DFT results

| Formula | Symmetry | System | Method | avg. 1NN radial relaxation around the defect (+ outward, − inward) [Å] | Largest displacement of a host atom [Å] |
|---|---|---|---|---|---|
| In5Al2N7 | No. 5 | neutral Al vacancy defect, 28-atom simulation cell | DFT (PBEsol) | 0.311 | 0.391 |
| ordered Ga0.75Al0.25N | No. 8 | neutral Al vacancy defect (site 1 of 2), 32-atom simulation cell | DFT (PBE) | 0.271 | 0.294 |
| SnGe3Si8 | P3m1 | neutral Ge vacancy (site 2 of 3), 36-atom cell | DFT (PBEsol) | -0.411 | 0.647 |
| LiBeIrCu | F-43m | neutral Be-on-Ir antisite, 32-atom cell | DFT (r2SCAN) | 0.020 | 0.095 |